Compound  Symmetry  Method  Remark  Highest Γ-point phonon frequency [cm-1]
Pb<sub>2</sub>Sn<sub>2</sub>HgS<sub>5</sub> (lead tin mercury sulfide)  R3m  MACE-MPA-0 (machine-learned potential)  without LO-TO splitting  237